We ran LDA on half-Heusler VFeSb (remark: without LO-TO splitting) and found that its ω_max(Γ) is 295 1/cm.
When WMo3 (space group P2/m) is calculated with SevenNet-l3i5 (machine-learned potential) (remark: without LO-TO splitting), the ω_max(Γ) is 212 1/cm.